DFT results

DFT (PBEsol) run on Ni3Ti-type TiPt3, Sn substitutional on Ti (Sn_Ti) (site 2 of 2), 1-in-8 replacement finished: substitution energy = 2.06 eV
r2SCAN+rVV10 run on magnesium heptaboride [C2/m], Sb substitutional on Mg (Sb_Mg) (12-fold site), 1-in-8 replacement finished: substitution energy = 7.40 eV
BEEF-vdW run on RbAgO2 [C2/c], P substitutional on O (P_O), 1-in-16 replacement (remark: doubtful: it includes the strain energy of another functional's geometry) finished: substitution energy = 2.34 eV
r2SCAN meta-GGA run on Pt2Bi3Te [P-3], Pb substituting for Pt (next to 6 Bi), 1 in 12 (remark: doubtful) finished: substitution energy = 1.70 eV
r2SCAN+D3(BJ)-ATM run on Mg2CuGaSe4 [I-42m], As substitutional on Se (As_Se), 1-in-20 replacement (remark: doubtful: it includes the strain energy of another functional's geometry) finished: substitution energy = 2.11 eV
PET-OMat-S (machine-learned potential) run on ordered In0.25Ga0.25Al0.5P [Amm2], Pb substitutional on In (Pb_In), 1-in-4 replacement finished: substitution energy = 1.35 eV
r2SCAN+D3(BJ) run on Cs2LiRhCl6 [P-3m1], Br substitutional on Cl (Br_Cl), 1-in-18 replacement finished: substitution energy = 0.35 eV
PET-MAD-S 1.6 (machine-learned potential) run on w-BN [P63mc], In substituting for B, 1 in 36 finished: substitution energy = 9.34 eV
DFT (PBEsol) run on ScVO4 [C2/c], In substituting for V, 1 in 4 (remark: doubtful: two programs disagree under PBEsol) finished: substitution energy = 7.23 eV
DFT (PBEsol) run on Ti2AlC MAX phase [P6_3/mmc], Bi substitutional on Ti (Bi_Ti), 1-in-16 replacement finished: substitution energy = 5.06 eV
rev-vdW-DF2 run on In3Ga3As4Sb2 [Pmm2], Sn substitutional on Sb (Sn_Sb) (next to 4 In), 1-in-4 replacement (remark: doubtful: it includes the strain energy of another functional's geometry) finished: substitution energy = 0.46 eV
MACE-MPA-0 (machine-learned potential) run on FeCo2Ga [Fm-3m], Hf substituting for Ga, 1 in 8 finished: substitution energy = 0.42 eV
optB88-vdW run on ScRh6P4 [P-6], Ag substitutional on Rh (Ag_Rh) (11-fold site), 1-in-18 replacement (remark: doubtful: it includes the strain energy of another functional's geometry) finished: substitution energy = 1.71 eV
SCAN+rVV10 run on Sr2NbN3 [C2/c], Ta substitutional on Nb (Ta_Nb), 1-in-4 replacement (remark: doubtful: it includes the strain energy of another functional's geometry) finished: substitution energy = -0.29 eV
PET-OMat-S+D3(BJ) (machine-learned potential) run on ordered Ga0.875Al0.125P0.25Sb0.75 [Cm], Ge substitutional on Ga (Ge_Ga) (site 4 of 7), 1-in-21 replacement finished: substitution energy = 0.92 eV
HSE06 hybrid DFT run on high-pressure clinoenstatite (magnesium metasilicate), Pb substitutional on Si (Pb_Si), 1-in-8 replacement finished: substitution energy = 7.79 eV
r2SCAN+D3(BJ)-ATM run on Ba8Pd3Cu [R-3m], Pt substitutional on Pd (Pt_Pd), 1-in-6 replacement (remark: doubtful: it includes the strain energy of another functional's geometry) finished: substitution energy = -0.83 eV
r2SCAN meta-GGA run on HfCuSn [I4/mmm], Sb substitutional on Sn (Sb_Sn), 1-in-10 replacement finished: substitution energy = -0.35 eV
DFT-LDA run on ScZr4TiSi4 [P4/m], Ge substitutional on Si (Ge_Si), 1-in-16 replacement (remark: doubtful: it includes the strain energy of another functional's geometry) finished: substitution energy = 0.14 eV
TM run on delta-Al3Ni2, Li substitutional on Al (Li_Al) (6-fold site), 1-in-18 replacement (remark: doubtful: it includes the strain energy of another functional's geometry) finished: substitution energy = 1.59 eV
DFT (PBEsol) run on Zr2WTi2C5 [R3m], P substituting for C (next to 3 Ti and 3 W), 1 in 20 finished: substitution energy = 0.09 eV
r2SCAN-L run on HfNb2Mo3 [P4/mmm], Sc substitutional on Nb (Sc_Nb), 1-in-8 replacement finished: substitution energy = 1.10 eV
HSE06 hybrid DFT run on ordered Hf0.5Ti1.5NbN3 [P4/mmm], Zr substitutional on Hf (Zr_Hf), 1-in-4 replacement (remark: doubtful: it includes the strain energy of another functional's geometry) finished: substitution energy = -0.02 eV
SevenNet-0 (machine-learned potential) run on InGaAl2Sb4 [P-42m], Sn substituting for In, 1 in 6 finished: substitution energy = 0.11 eV